Calculated properties

When a (100)-oriented InAlPAs surface (Pmn2<sub>1</sub>) (4.1 Å thick film) is calculated with PET-OMat-S (machine-learned potential), the γ<sub>surf</sub> is 0.5 J/m2. We ran HSE06 on the (11-20) trigonal KLi2LuSb2 surface (No. 164) (t_film = 11.5 Å) and found that its γ<sub>surf</sub> is 0.5 J/m2. When a (110)-oriented Ba<sub>2</sub>ZnIn surface (Fm-3m) (11.6 Å thick film) is calculated with PET-MAD-S 1.6 (machine-learned potential), the γ<sub>surf</sub> is 0.4 J/m2. We ran r2SCAN+SOC on a (11-20)-oriented RbKCd<sub>2</sub>As<sub>2</sub> surface (P-3m1) (11.3 Å thick film) (remark: doubtful: it includes the strain energy of another functional's geometry) and found that its γ<sub>surf</sub> is 0.5 J/m2.